Calculated properties

Hf2ZrCN2 [#156], Ti-for-Hf substitution (next to 3 C and 3 N), site fraction 1/8 by DFT (PBEsol) -> DOS within ~0.4 eV of E_F 0.285 states/eV per atom
B2 CoAl [Pm-3m] by LDA (VWN) (remark: doubtful) -> DOS within ~0.4 eV of E_F 0.468 states/eV per atom
Ru7Ir3 [#156], Mn-for-Ru substitution (site 6 of 7), Mn doping level: 14.3% by DFT (PBE) -> DOS within ~0.4 eV of E_F 0.892 states/eV per atom
NbWS4 [#187], Mo-for-W substitution, site fraction 1/4 by rev-vdW-DF2 -> DOS within ~0.4 eV of E_F 0.364 states/eV per atom
ZrTi2Se6, sheet by GFN1-xTB (tight binding) -> DOS within ~0.4 eV of E_F 0.918 states/eV per atom, highest phonon frequency at q = 0 for the cell used in the calculation 369.1 1/cm
Mn6SnBi [P-6m2], neutral Mn vacancy (12-fold site), 24-atom cell by r2SCAN meta-GGA -> DOS within ~0.4 eV of E_F 0.883 states/eV per atom, spin polarization ratio near the Fermi energy -19.95 %, net spin magnetic moment per cell 53.35 μ_B, maximum local spin moment 3.521 μ_B
Zr5Ge3 [#193], Ga-for-Ge substitution, Ga doping level: 8.33% by DFT-LDA -> DOS within ~0.4 eV of E_F 0.511 states/eV per atom
Ti2HfCN2 [P-3m1], neutral N interstitial, 24-atom cell by DFT (PBEsol) -> DOS within ~0.4 eV of E_F 0.261 states/eV per atom
Al4Zr2C5 [#166], neutral C vacancy defect (next to 3 Al and 3 Zr), 33-atom simulation cell by BLYP -> DOS within ~0.4 eV of E_F 0.154 states/eV per atom
NbW2MoSi8 [P2/m], neutral W vacancy (site 1 of 2), 24-atom cell by DFT-LDA -> DOS within ~0.4 eV of E_F 0.257 states/eV per atom
Hf2CN [#123] by optB88-vdW -> DOS within ~0.4 eV of E_F 0.226 states/eV per atom, ΔE_mix vs. Fm-3m HfN and Fm-3m HfC -64.17 meV/atom
Hf4Nb2CN5 [#164] by DFT (PBEsol) -> DOS within ~0.4 eV of E_F 0.242 states/eV per atom